First-principles data

ωB97M-V/SMD//B3LYP-D4 with no outer waters gives the aqueous [RuO<sub>2</sub>F(OH)(H<sub>2</sub>O)] complex (trigonal bipyramidal, triplet) a spin population on Ru of 0.94.